1. w-AlN, vacancy–Zr complex (V_Al–Zr_Al), charge 0, spin 1, about Cs symmetry, nucleus: N with 4 Al at 1.88 to 1.90 Å, 2.91 Å from the atom with the most spin, mean of 2 alike: DD-PBE0 on HSE06 geometries isotropic ¹⁴N hyperfine coupling a 1.86 MHz, axial ¹⁴N hyperfine coupling b (A∥ = a + 2b) 0.98 MHz, quadrupole coupling eQVzz/h of ¹⁴N -0.06 MHz, net spin on the atom (in its Voronoi cell) 0.033 electrons
2. wurtzite GaN (space group P63mc), B on Ga's site next to interstitial Ga, charge 0, spin 1/2, about Cs symmetry, nucleus: N with 4 Ga at 1.91 to 1.98 Å, 2.66 Å from the atom with the most spin, mean of 2 alike: DD-PBE0 on HSE06 geometries isotropic ¹⁴N hyperfine coupling a 3.43 MHz, axial ¹⁴N hyperfine coupling b (A∥ = a + 2b) 0.58 MHz, quadrupole coupling eQVzz/h of ¹⁴N -0.96 MHz, net spin on the atom (in its Voronoi cell) 0.010 electrons
3. hexagonal BN, vacancy–Al complex (V_N–Al_B), at the measured lattice, charge 0, spin 1/2, about C2 symmetry, nucleus: N with 3 B at 1.43 to 1.46 Å, 1.43 Å from the atom with the most spin, mean of 2 alike: hybrid DFT (HSE06) isotropic ¹⁴N hyperfine coupling a 1.95 MHz, axial ¹⁴N hyperfine coupling b (A∥ = a + 2b) 0.84 MHz, quadrupole coupling eQVzz/h of ¹⁴N -0.41 MHz, field-gradient asymmetry η 0.38, net spin on the atom (in its Voronoi cell) 0.004 electrons, net p spin on the atom (in its PAW sphere) 0.001 electrons